Computed values

## amorphous Si3N4 with 4.3 NH2 and 4.3 NH per nm², reaction N-H* + Ru(EtCp)(dmpd) → N-Ru(dmpd)* + EtCpH (Ru(EtCp)(dmpd) = (2,4-dimethylpentadienyl)(ethylcyclopentadienyl)ruthenium) at a full inhibitor layer of acetic acid (bound by AcOH + NH2* → C2H3O2* + NH3; 4.3 per nm²), less one molecule per cell,, 1.16 nm² cell
rev-vdW-DF2//r²SCAN+rVV10 results
remark: not checked against measurements; its edge-sharing tetrahedra may be unusually reactive; one patch of a glass that a learned potential made; the slab has a lower form
energy of the separated products relative to the separated reactants: 1.79 eV

## bare WC(0001), ending in W, etch step ClF3(g) → Cl (on 3 W) + 3 F (each on 3 W) (ClF3 breaking its Cl-F bond), 0.88 nm² cell
r²SCAN+rVV10 results
remark: not checked against measurements
ΔE from the separated reactants to the product: -13.71 eV

## Re(0001) with its terrace covered by 1.0 Cl per nm², etch step *ReCl + *Cl → ReCl2(g) (the Re is an adatom, and takes Cl from the terrace), 1.05 nm² cell
rev-vdW-DF2//r²SCAN+rVV10 results
remark: not checked against measurements
E_rxn to the adsorbed product state: 0.19 eV

## the reaction Al(CH3)2Cl* + RhCl(PF3)2* → Al(CH3)2Cl2* + Rh(PF3)2* on Al/Rh-terminated RhAl(110)
optB88-vdW//rev-vdW-DF2 results
remark: this method puts whole depositions too far uphill
energy change of the surface reaction, each species adsorbed on its own: -0.56 eV

## reaction chd* → cyclo[CH2CHCHCHCHCH]* + H* on Si-terminated tetragonal WSi2(112), chd: 1,3-cyclohexadiene
RPBE//rev-vdW-DF2 results
remark: not checked against measurements
energy change of the surface reaction, each species adsorbed on its own: 0.09 eV

## surface decomposition of CH3N* to CH3* + N* on the Al termination of θ-CuAl2(001)
rev-vdW-DF2 results
remark: not checked against measurements
energy change of the surface reaction, each species adsorbed on its own: -0.11 eV

## bare (0001) face of ruthenium, reaction Hf(MeCp)2Me(OMe) → C14H19HfO* + H* (by C-H scission; Hf(MeCp)2Me(OMe) = methoxo(methyl)bis(methylcyclopentadienyl)hafnium) at a full inhibitor layer of 3-hexyne (bound by hexyne → C6H9* + ½ H2; 3.2 per nm²), 1.57 nm² cell
optB88-vdW//r²SCAN+rVV10 results
remark: not checked against measurements; a product has no bond to the surface, and might desorb
E(adsorbed products) − E(separated reactants): 0.41 eV

## the reaction CH2OH* → HCHO* + H* on Co(0001)
optB88-vdW//rev-vdW-DF2 results
remark: not checked against measurements
energy change of the surface reaction, each species adsorbed on its own: -0.46 eV

## m-HfO2(-111), clean surface, etch step *HfCl + HCl(g) → *HfCl-Cl + H (on 1 O) (HCl splitting its H-Cl bond; once the site has reacted with 1 HCl), 1.31 nm² cell
r²SCAN+rVV10 results
remark: not checked against measurements; other bonds change too; the product isn't quite the equation's
ΔE from the separated reactants to the product: -1.05 eV

## hydroxylated monoclinic ZrO2(-111) with 4.5 bridging OH nm⁻², reaction O-H* + Ru(EtCp)2 → O-Ru(EtCp)* + EtCpH (Ru(EtCp)2 = bis(ethylcyclopentadienyl)ruthenium) at a full inhibitor layer of butanethiol (bound by BuSH + OH* → C4H9S* + H2O; 3.0 per nm²), less one molecule per cell,, 1.33 nm² cell
rev-vdW-DF2//r²SCAN+rVV10 results
remark: not checked against measurements; other bonds change too
E(adsorbed products) − E(separated reactants): 1.24 eV
energy of the separated products relative to the separated reactants: 1.18 eV

## splitting of Co(C2H5)Cl* into CoCl* + C2H5* on the mixed aluminum/cobalt-terminated CoAl(110) surface
r²SCAN+rVV10//rev-vdW-DF2 results
remark: this method puts whole depositions too far uphill; the energy of spin polarization is rev-vdW-DF2's; the program warned about an electronic state; the slab's lower magnetic state isn't used
energy change of the surface reaction, each species adsorbed on its own: -0.37 eV

## scission of surface-bound CCCHCCC into surface-bound CHCCC and C2 on Mo(321)
rev-vdW-DF2 results
remark: not checked against measurements
energy change of the surface reaction, each species adsorbed on its own: -0.64 eV